Calculated properties

[r2SCAN meta-GGA] SrAl2HfO6 (R32), at 4.5 GPa: cell volume per atom = 10.0 A^3/atom
[DFT (PBE)] TiTaO4 (Pmn21), -2% biaxial strain in the (100) plane: cell volume per atom = 11.2 A^3/atom
[DFT (PBE)] GeSiO4 (P-3m1): m_e* = 0.47 m₀
[DFT (PBEsol)] W3Mo2Si10 (C2/m), -1% uniaxial strain along [001]: length of lattice vector a = 8.458 angstrom, lattice parameter b = 3.208 angstrom, c = 14.85 angstrom, theoretical density = 8.551 g/cc, mean nearest-neighbour (NN) spacing = 2.586 angstrom, distance from silicon to the closest atom in its first coordination shell = 2.577 angstrom